Computed values

crystal	system	method	remark	reacting Mo-O distance at the transition state [Å]	reacting F-Al distance at the transition state [Å]	reacting Mo-F distance at the transition state [Å]	reacting O-Al distance at the transition state [Å]
a-Al2O3 with an OH site density of 7.2 sites/nm²	reaction MoF6 → MoF5* + F* at a full inhibitor layer of butylphosphonic acid (bound by BuPO3H2 + OH* → PC4H10O3* + H2O; 5.4 per nm²), less one molecule per cell,, lateral cell area: 1.11 nm²	r2SCAN+rVV10	an unconfirmed saddle; one patch of a glass that a learned potential made; the reference layer relaxed to a lower form; the slab has a lower form	2.57	2.49	1.94	1.74